fivefold-coordinated site on the α-AlF₃ (011̄2) surface, reaction Al(NH3)2* + 3 F* → Al vacancy + AlF3(NH3)2(g) at a top Al atom (originally bonded to 5 F), 1.92 nm² surface cell
functional: r2SCAN+rVV10
remark: not checked against measurements; a state may be metastable
etch product desorption energy: 5.03 eV

chlorinated m-HfO₂(1̄11), Cl areal density 9.2 × 10¹⁴ cm⁻², reaction HfH* + 3 Cl* → Hf vacancy + HfHCl3(g) at a top Hf atom (originally bonded to 4 O and 3 Cl), 1.31 nm² surface cell
functional: rev-vdW-DF2//r2SCAN+rVV10
remark: not checked against measurements; includes the strain of a crowded layer; may include a rearrangement of the surface
etch product desorption energy: 2.11 eV